Calculations on the (1 0 0) face of tetragonal AsNbSi [#129] (5.3 Å thin film) with PBE yield a vacuum work function of 4.51 eV.